Computed values

Formula & Symmetry & System & Functional & Result \\
\hline
PtRhRu & #59 & - & r²SCAN & average volume per atom 14.2 Å^3/atom \\
Be$_2$RaAs$_2$ & #139 & - & HSE & computed band gap 0.86 eV \\
C$_7$H$_6$AgNO$_2$ & #33 & - & r²SCAN+rVV10 & N–H nearest-neighbor distance 1.02 angstrom; C–H nearest-neighbor distance 1.08 angstrom; C–O nearest-neighbor distance 1.24 angstrom; C–C nearest-neighbor distance 1.38 angstrom; Ag–O nearest-neighbor distance 2.12 angstrom \\
UGaCl$_5$ & #15 & - & r²SCAN+U & average volume per atom 33.8 Å^3/atom \\
Na$_2$SnB$_2$O$_6$ & #148 & 119Sn Mössbauer effect & r²SCAN & chemical isomer shift of tin relative to SnO$_2$ or CaSnO$_3$ -0.04 mm/s; electric quadrupole splitting at the tin nucleus 0.09 mm/s; V$_{zz}$(Sn) -1.06 ×10²¹ V/m²; asymmetry parameter η of the Sn EFG tensor 0.00 \\
Ra$_2$PI & #166 & - & r²SCAN+rVV10 & effective hole mass parallel to the ab plane 4.6 mₑ; m$_h$* (∥ c) 22 mₑ \\
Ga$_5$Au$_2$Ca & #71 & - & r²SCAN & ratio of absorption cross-section to particle volume for a small sphere suspended in water at wavelengths of 400 to 700 nm 11 μm²/μm³; ratio of absorption cross-section to particle volume for a small sphere suspended in water at wavelengths of 700 to 1350 nm 3.3 μm²/μm³ \\
Ga$_2$InRh$_3$ & #123 & - & r²SCAN & perceptual lightness L* 75; CIELAB a* 1; color parameter b* 2; C*$_{ab}$ 2 \\
Cu$_3$GeBr$_2$F$_6$ & #12 & - & r²SCAN+U & V$_{zz}$(Ge) 1.51 ×10²¹ V/m²; asymmetry parameter η of the Ge EFG tensor 0.69; magnitude of e²qQ/h at the Ge site 7.15 MHz; highest pure quadrupole resonance frequency of germanium 1.14 MHz; V$_{zz}$(Br) 23.1 ×10²¹ V/m²; asymmetry parameter η of the Br EFG tensor 0.15 \\
C$_{16}$H$_{16}$O$_2$ & #14 & - & HSE & computed minimum direct band gap 1.70 eV; computed band gap including spin-orbit coupling 1.54 eV \\
Dy4RhCd & F-43m & - & r²SCAN & B$_0$ 64 GPa \\
Fe$_2$Mo$_2$Y & #139 & - & r²SCAN & computed band gap 0.00 eV \\
ZnZr$_6$N & #2 & - & r²SCAN & N(E$_F$) 0.78 per eV per atom \\
NpAuSrTe$_3$ & #63 & - & r²SCAN+rVV10 & ⟨V$_{Bader}$⟩(Sr) 20.6 Å^3; ⟨V$_{Bader}$⟩(Au) 26.0 Å^3; ⟨V$_{Bader}$⟩(Np) 22.8 Å^3; ⟨V$_{Bader}$⟩(Te) 39.0 Å^3 \\
Cu$_3$SbS$_4$ & #215 & - & r²SCAN & Cu–S nearest-neighbor distance 2.29 angstrom; Sb–S nearest-neighbor distance 2.45 angstrom \\
Ir$_2$Ba$_2$GeSi & #99 & - & r²SCAN+rVV10 & average volume per atom 27.9 Å^3/atom \\